At the r2SCAN+rVV10 level, a zero-bias junction of FE Hf0.5Zr0.5O2(001) (Pca2_1) with Ti-terminated TiN(111) on both sides (8 cation planes thick, ordered alloy, rock-salt TiN strained to fit the film, abrupt single-domain model, polarization counted from cubic fluorite, with 1/2 O removed for each outermost cation at its top interface, polarized away from the top interface) (remark: not checked against measurements; the film became distorted at an interface) shows an out-of-plane polarisation at the film centre normalised to the bulk value of 87 %.